Computed values

* triclinic ZnMnSiO₅ (P-1, #2), point defect Ta(Mn) (site 1 of 2), 1/4 substitution: vdW-DF2 (remark: not the ground state) net spin moment of the cell 9.988 μB, largest spin moment on one atom 3.128 μB
* tetragonal BaSc₂O₄ (I4₁/amd, #141), point defect Pb(Sc), 1/8 substitution: r²SCAN+rVV10 (remark: doubtful) net spin moment of the cell 0.500 μB, largest spin moment on one atom 0.087 μB
* trigonal Cd₃Zn₅S₆Te₂ (P3m1, #156), point defect P(S) (site 2 of 6), 1/18 substitution: r²SCAN+D4 (remark: doubtful) net spin moment of the cell 0.000 μB, largest spin moment on one atom 0.000 μB
* VGaO3 (P63/mmc), In substituting for Ga, 1 in 8: mTASK net spin moment of the cell 16 μB, largest spin moment on one atom 2.036 μB
* cotunnite HfO2 (Pnma), Sr substituting for Hf, 1 in 16: r2SCAN meta-GGA net spin moment of the cell 2 μB, largest spin moment on one atom 0.489 μB
* epsilon-InSe, point defect Ru(Se) (site 1 of 2), 1/16 substitution: DFT-LDA (remark: doubtful: the moment doesn't fit the electron count, so bands are partly filled on this k-mesh) net spin moment of the cell 1.667 μB, largest spin moment on one atom 1.223 μB
* chalcopyrite CdGeAs2 (I-42d), Cr substituting for Ge, 12.5% Cr: DFT-LDA net spin moment of the cell 1.995 μB, largest spin moment on one atom 2.488 μB
* M'-YTaO4 (P2/c), Mo substituting for Ta, 1 in 4: DFT-LDA net spin moment of the cell 1 μB, largest spin moment on one atom 0.706 μB
* rhombohedral YC₃O₆H₃ (R3m, #160), point defect Vac(C)⁰, calculated in a cell of 26 atoms: r2SCAN meta-GGA net spin moment of the cell 2 μB, largest spin moment on one atom 1.277 μB
* monoclinic YAgS₂ (P2/m, #10), point defect Hg(Ag), 1/8 substitution: WC (remark: doubtful) net spin moment of the cell 0.000 μB, largest spin moment on one atom 0.000 μB
* SrSbO2Cl (Cmcm), neutral Sb-on-Sr antisite, 30-atom cell: LAK net spin moment of the cell 1 μB, largest spin moment on one atom 0.297 μB
* orthorhombic LaAuS₂ (Pbcm, #57), point defect As(S) (5-fold site), 1/16 substitution: GGA-PBEsol (remark: doubtful) net spin moment of the cell 0.286 μB, largest spin moment on one atom 0.060 μB
* CaMgAsO4F (C2/c), P substituting for O (3-fold site), 12.5% P: r2SCAN meta-GGA net spin moment of the cell 1 μB, largest spin moment on one atom 0.406 μB
* scheelite-type BaMoO4 (I41/a), Ag substituting for Mo, 1 in 4: optB88-vdW+U net spin moment of the cell 3 μB, largest spin moment on one atom 0.561 μB
* trigonal Mg₃Cd₃Se₅Te (P3m1, #156), point defect P(Se) (site 5 of 5), 1/20 substitution: r²SCAN+D4 (remark: doubtful: the moment doesn't fit the electron count, so bands are partly filled on this k-mesh) net spin moment of the cell 0.556 μB, largest spin moment on one atom 0.243 μB
* Rb2Sb2SSe3 (P1), Bi substituting for Se (site 2 of 3), 1 in 12: mBEEF net spin moment of the cell 1.001 μB, largest spin moment on one atom 0.322 μB